Computed values

chalcopyrite cadmium germanium arsenide, shear strain of +2.4% between the [001] and [110] directions by DFT-HSE06 → computed bandgap 0.4 eV; vs observed: unstrained CdGeAs2 (chalcopyrite, I-42d): band gap 0.53 eV (298 K)
hcp Pb [P63/mmc], started as hcp by BEEF-vdW → DOS within ~0.2 eV of EF 0.610 states/eV per atom, mean Fermi speed 10.58 10⁵ m/s